First-principles data

formula; space group; case; functional; result; experiment
tetragonal Fe₆CoGe(001) surface; P4/mmm, No. 123; slab: large; RPBE; "hydrogen adsorption energy calculated with the RPBE functional -0.28 eV; nitrogen adsorption energy calculated with the RPBE functional -1.08 eV; RPBE adsorption energy of H relative to that of N 0.80 eV"; -
zinc-blende PdH; -; -; r2SCAN meta-GGA; "ρ_calc 9.59 g cm⁻³; formation energy with respect to competing phases -31 meV per atom; E_coh 3.33 eV per atom; total DOS at the Fermi energy 0.22 per eV per atom"; PdH (Fm-3m): cohesive energy 3.29 eV per atom
orthorhombic SiSe₂; Fdd2, No. 43; -; r²SCAN+D4; "ρ_calc 3.71 g cm⁻³; formation energy with respect to competing phases 15 meV per atom"; SiSe2 (Ibam): density 3.65 g/cm³
monoclinic Hf₅N₂; C2/c, No. 15; -; r2SCAN meta-GGA; magnetization M 0.00 Bohr magnetons per atom; -
monoclinic AuIn₁₇Sb₆S₃₆(101) surface; Pm, No. 6; -; r2SCAN meta-GGA; surface energy per unit area 0.16 J m-2; -
orthorhombic Ca₂SnTe₃; Immm, No. 71; -; HSE06 hybrid DFT; "computed direct band gap 1.63 eV; computed energy gap including spin-orbit interaction 1.50 eV"; -
HfIr5Ga2; P4/mmm; -; r2SCAN meta-GGA; E_f -0.38 eV per atom; -
CaLa3Al6Th2O18; P321; (10-14) surface; r²SCAN+U; WF 2.81 eV; -